At the HSE06 ΔSCF on r2SCAN+rVV10 geometries level, a C atom (bonded to 3 H and B; C-B 1.62 Å) of intact adsorbed BMe3 on clean (0001)-oriented α-Al2O3 surface (surface coverage 0.73 nm⁻²) (remark: its lab check passed, but had no case like this) shows a binding energy Eb of the carbon 1s level with respect to the vacuum level of the surface without adsorbates (calibrated to one measured line) of 288.50 eV.